Computed values

PBEsol run on Lu2IrCo (P4/mmm), at 10 GPa finished: net spin moment = 0.1 μ_B/atom
PBEsol run on intermetallic Fe₂CoMn₃ (#10), -1.5% biaxial strain in the (010) plane, other dimensions held finished: net spin moment = 0.0 μ_B/atom
PBEsol+SOC run on Cs3ReH6 (Fm-3m) finished: net spin moment = 0.2 μ_B/atom
r2SCAN run on CdMnOS (Pmmn), spins up-up-down-down finished: net spin moment = 0.0 μ_B/atom
TM run on NbMnRuGa (F-43m), -3% biaxial strain in the (001) plane finished: net spin moment = 0.2 μ_B/atom
r2SCAN run on Sr3NiO4 (R-3c) finished: net spin moment = 0.2 μ_B/atom
HSE06 run on intermetallic Sc₂Fe₁₇ (#166), on the lattice of Y2Fe17 finished: net spin moment = 2.3 μ_B/atom
DD-r2SCANH run on MgMnTeO6 (P312) (remark: not the ground state) finished: net spin moment = 0.3 μ_B/atom